| formula | space group | case | theory | E_ads(H) on an anion [eV] |
|---|---|---|---|---|
| CoGe2O6 | P4_2/mnm | (110) surface, on: anion | r²SCAN | -2.45 |
| Al3TaMo4O20 | P-1 | (112) surface, on: anion | r2SCAN+U | -2.94 |
| copper tungstate (CuWO4) | Cmmm | (010) surface, on: anion | r2SCAN+U | -0.20 |
| MgFe5O9 | P21/c | (100) surface, on: anion, u: Fe 4 | r2SCAN+U with 4 eV on Fe | -2.64 |
| V9Ni4O27 | P-1 | (010) surface, on: anion | r2SCAN+U | -2.72 |
| K2CoCr4O14·2H2O | P-1 | (001) surface | r2SCAN+U | -0.85 |
| Cu2Ag2TeO6 | C2/m | (110) surface | r²SCAN | -0.63 |
| RbCa3FeTa3O13 | P21 | (001) surface, on: anion | r²SCAN | -1.55 |
| Ni5CuLa12O24 | P-1 | (100) surface, on: anion | r2SCAN+U | -1.24 |
| V4SrO8 | C2/m | (001) surface | r2SCAN+U | -0.40 |
| Ba2TlSbO6 | C2/m | (31-1) surface, on: anion | r²SCAN | -1.59 |
| Ce4La2O11 | P2_1/c | (001) surface, on: anion | r²SCAN | -0.87 |